Simulation summary

Within rev-vdW-DF2, the band of the Mo-O stretch of O bonded to Mo (mixed with the Si-O stretch of O bonded to Mo and Si; the lower in wavenumber of 2 such; one mode per cell) at the reacting site after the step O-MoOCl3* + H → O-MoOCl2* + HCl (earlier: MoOCl4 binds at O-H and loses Cl as HCl) on α-cristobalite SiO₂(101) with a single-silanol density of 4.9 nm⁻² (supercell cross-section 1.6 nm²) (remark: such values missed their lab check in r2SCAN+rVV10; the product may have lower forms) is found to have a harmonic wavenumber of 975 cm-1. Within rev-vdW-DF2, the band of the symmetric C-H stretch of CH3 bonded to Si (the lower in wavenumber of 2 such; one mode per cell) at the reacting site after the step SiMe3Cl → SiMe3* + Cl* on bare monoclinic HfO2(-111) (1.3 nm² cell) (remark: such values missed their lab check in r2SCAN+rVV10; the product may have lower forms) is found to have a harmonic wavenumber of 2889 cm-1.